Calculated properties

Compound & Case & Method & Remark & Conduction band minimum below the vacuum level [eV] \\
\hline
Sb$_{2}$SeTe$_{2}$ & atomically thin sheet, two layers, parallel, Se over a deeper Te & DFT-LDA & doubtful & 4.43 \\
InGaS$_{2}$ & atomically thin sheet, two layers, turned 180°, S over S & HSE & doubtful & 4.36 \\
GeSc$_{2}$Se$_{2}$Te$_{2}$ & atomically thin sheet & optB88-vdW & doubtful & 5.30 \\
molybdenum(IV) selenide & atomically thin sheet, two layers, parallel, Se over a hollow & PBE+D3(BJ) & doubtful & 3.88 \\